First-principles data

Calculations on the Al_Ga-Mn_Ga associate in wurtzite gallium mononitride (charge +1, spin 3/2, about C1 symmetry, nucleus: Ga with 4 N at 1.93 to 2.00 Å, 3.22 Å from the atom with the most spin) with PBEsol on HSE06 geometries (remark: the isotropic part lacks core polarization) yield an isotropic ⁶⁹Ga hyperfine coupling a of 32.8 MHz and an axial ⁶⁹Ga hyperfine coupling b (A∥ = a + 2b) of 2.09 MHz.